[DFT (r2SCAN)] AlCo₂Si₂ (P-3m1), P interstitial defect (remark: with one Al atom pushed out of its site, with the framework broken): P binding energy (one added atom) = -1.11 eV
[DFT (r2SCAN)] ZrHf₁₂N₇ (R-3), P interstitial defect: P binding energy (one added atom) = 1.51 eV, effective volume of one added phosphorus atom = 14.2 Å3, ΔM_tot of the cell on adding one P atom = 0.00 μ_B
[DFT (r2SCAN)] Zr₃Sc₂N₄ (P-3m1), P interstitial defect: P binding energy (one added atom) = 1.61 eV, effective volume of one added phosphorus atom = 14.7 Å3, ΔM_tot of the cell on adding one P atom = -3.7 μ_B
[DFT (r2SCAN)] Ni₅B₂ (C2/c), P interstitial defect (remark: with one B atom pushed out of its site, with the framework broken): P binding energy (one added atom) = 0.23 eV